Simulation summary

At the r2SCAN+rVV10 level, bilayer GaSe (space group 194) (remark: this method failed a lab check: work of separation) shows a work of separation of 0.239 J/m2. At the an estimate of the branch point (r2SCAN+rVV10) level, InP (indium monophosphide) shows a branch-point energy relative to the valence band maximum of 0.54 eV. At the r2SCAN+rVV10 with HSE06 band edges level, P41212 SiO2(001) on P21/c TaON(100) shows a valence-band offset (film minus the substrate) of -1.62 eV and a conduction-band offset (film minus the substrate) of 2.86 eV. At the r2SCAN+rVV10 with HSE06 band edges level, La4Ti3O12(10-14) on top of SrBi2Ta2O9(100) shows a valence-band offset (film minus the substrate) of -0.0250 eV and a conduction-band offset (film minus the substrate) of 0.735 eV.